crystal & case & theory & remark & binding energy of the Cu 2p3/2 photoemission line (zero at the Fermi level, calibrated using one measured line) [eV] & ΔBE(Cu 2p3/2) vs. the substrate peak [eV] & initial-state part of BE(Cu 2p3/2) − BE(substrate Cu 2p3/2) [eV] & Cu 2p3/2 core-level shift from the substrate line (final-state part only) [eV] \\
\hline
clean Cu(111) surface & surface Cu atom (bonded to 9 Cu, and to Al of the adsorbate; level with the adsorbate-free surface's top heavy atom; Cu-Cu 2.47 to 2.57 Å, Cu-adsorbate Al 2.83 Å) beside the adsorbed product of the step AlMe3 → AlMe2* + Me*, adsorbed at an areal density of 1.14/nm² & r2SCAN ΔSCF on r2SCAN+rVV10 geometries & its lab check passed, but had no case like this; the product may have lower forms & 932.62 & -0.19 & -0.28 & 0.09 \\